Simulation summary

YSc3In2N6 [#164]
functional: r2SCAN meta-GGA
lattice constant a: 3.286 Å
lattice constant c: 15.81 Å

NbO [#221], Ag_Nb defect, site fraction 1/12
functional: r2SCAN meta-GGA
lattice constant a: 4.237 Å
mean distance from the doped site to its 4 nearest neighbours: 2.255 Å
change in volume per atom: 1.390 %